Calculated properties

[HSE06] raspite (lead tungstate): high-frequency relative permittivity = 4.44, refractive index = 2.11, birefringence = 0.050, below-bandgap Fresnel reflectance = 0.127, αe = 11.6 Å³ per formula unit [measured: refractive index = 2.3 (raspite, at 589 nm); PbWO4 (I41/a): electronic permittivity = 4.3 (single crystal, in the basal plane, 293 K, infrared reflectivity oscillator fit); PbWO4 (stolzite, I41/a): size of the birefringence = 0.08 (at 589 nm)]
[r²SCAN+U and HSE06] NiMnV₂O₇ (space group C2): high-frequency relative permittivity = 4.85, refractive index = 2.20, birefringence = 0.060, below-bandgap Fresnel reflectance = 0.141, αe = 18.0 Å³ per formula unit, highest polar LO phonon frequency = 1001 1/cm
[r²SCAN and HSE06] GdCuO₃ (space group R3̄c): high-frequency relative permittivity = 9.44, ionic dielectric constant = 26.2, refractive index = 3.07, birefringence = 0.186, below-bandgap Fresnel reflectance = 0.259, αe = 9.54 Å³ per formula unit
[HSE06] SnP₂O₆F₂ (space group P3̄): high-frequency relative permittivity = 2.39, refractive index = 1.55, birefringence = 0.080, below-bandgap Fresnel reflectance = 0.046, αe = 10.9 Å³ per formula unit
[r2SCAN] LiSiB₆ (space group Cmce): high-frequency relative permittivity = 7.86, ionic dielectric constant = 3.15, refractive index = 2.80, birefringence = 0.065, below-bandgap Fresnel reflectance = 0.225, αe = 11.7 Å³ per formula unit
[HSE06] BaGa₂SiS₆ (space group P1): high-frequency relative permittivity = 4.93, refractive index = 2.22, birefringence = 0.057, below-bandgap Fresnel reflectance = 0.144, αe = 31.5 Å³ per formula unit
[r²SCAN and r²SCAN+rVV10] lithium hexahydroxoplatinate(IV) (space group P3̄): high-frequency relative permittivity = 3.43, ionic dielectric constant = 4.78, refractive index = 1.85, birefringence = 0.087, below-bandgap Fresnel reflectance = 0.089, αe = 11.6 Å³ per formula unit
[HSE06] InPSe₂S₂ (space group C2): high-frequency relative permittivity = 5.66, refractive index = 2.38, birefringence = 0.057, below-bandgap Fresnel reflectance = 0.166, αe = 22.6 Å³ per formula unit
[HSE06] Ba2PdCrO6 (space group P-3m1): high-frequency relative permittivity = 4.84, refractive index = 2.20, birefringence = 0.625, below-bandgap Fresnel reflectance = 0.141, αe = 19.0 Å³ per formula unit
[HSE06] Pb2SmAl3O8 (space group Pn-3m): high-frequency relative permittivity = 3.48, refractive index = 1.86, birefringence = 0.000, below-bandgap Fresnel reflectance = 0.091, αe = 23.2 Å³ per formula unit
[HSE06] 21H-silicon carbide (space group P3m1): high-frequency relative permittivity = 6.42, refractive index = 2.53, birefringence = 0.037, below-bandgap Fresnel reflectance = 0.188, αe = 3.18 Å³ per formula unit [measured: SiC (phase not stated): refractive index = 2.62 (at 690 nm, 298 K); SiC (zincblende, F-43m): electronic permittivity = 6.48; SiC (α (4H or 6H)): size of the birefringence = 0.043 (single crystal, at 589 nm)]
[r²SCAN and r²SCAN+rVV10] PbSe3 (space group P21/m): high-frequency relative permittivity = 16.7, ionic dielectric constant = 14.4, refractive index = 4.09, birefringence = 0.807, below-bandgap Fresnel reflectance = 0.368, αe = 23.7 Å³ per formula unit
[HSE06] cesium tetrachloroaluminate (space group Pnma): high-frequency relative permittivity = 2.44, refractive index = 1.56, birefringence = 0.007, below-bandgap Fresnel reflectance = 0.048, αe = 14.4 Å³ per formula unit
[HSE06] BaAg₂GeSe₂S₂ (space group C2): high-frequency relative permittivity = 6.13, refractive index = 2.48, birefringence = 0.195, below-bandgap Fresnel reflectance = 0.180, αe = 29.9 Å³ per formula unit
[HSE06] C10H6CuN4NiS4 (space group P42/mmc): high-frequency relative permittivity = 3.64, refractive index = 1.91, birefringence = 0.486, below-bandgap Fresnel reflectance = 0.098, αe = 41.4 Å³ per formula unit
[r²SCAN and r²SCAN+rVV10] Sr12Bi4PN3 (space group Im-3m) (remark: has imaginary modes): high-frequency relative permittivity = 9.89, ionic dielectric constant = 27.3, refractive index = 3.14, birefringence = 0.000, below-bandgap Fresnel reflectance = 0.268, αe = 108 Å³ per formula unit